First-principles data

* cobalt at the symmetric [1-10] tilt boundary Σ3 (112) of fcc iridium, substituting for Ir, 1.38 solute atoms per nm²: PBEsol + Landauer transport (remark: the same calculation in r2SCAN missed its lab check on pure metals' clean boundaries; what a magnetic solute adds depends strongly on the functional; may not be converged) RA of the spin-up channel alone 1.23 fΩ m², spin-down RA product 1.15 fΩ m²
* substitutional Mn on the Si sublattice at the Σ3 (112)[1-10] symmetric tilt boundary in fluorite CoSi2, 2.89 solute atoms per nm²: PBEsol + Landauer transport (remark: the same calculation in r2SCAN missed its lab check on pure metals' clean boundaries; what a magnetic solute adds depends strongly on the functional; may not be converged) RA of the spin-up channel alone 4.04 fΩ m², spin-down RA product 3.98 fΩ m²
* Mn at the symmetric tilt GB in hcp Ru with boundary plane (11-24) and tilt axis [1-100], substituting for Ru, 3.1 solute atoms per nm²: PBEsol + Landauer transport (remark: the same calculation in r2SCAN missed its lab check on pure metals' clean boundaries; what a magnetic solute adds depends strongly on the functional; may not be converged) RA of the spin-up channel alone 1.31 fΩ m², spin-down RA product 1.39 fΩ m²
* Mn substituting for Ni at the Σ5 (210)[001] symmetric tilt grain boundary in CsCl-type NiAl, 5.45 solute atoms per nm²: LDA + Landauer transport (remark: the same calculation in r2SCAN missed its lab check on pure metals' clean boundaries; the solute changed the boundary's structure; what a magnetic solute adds depends strongly on the functional; may not be converged) RA of the spin-up channel alone 1.41 fΩ m², spin-down RA product 2.19 fΩ m²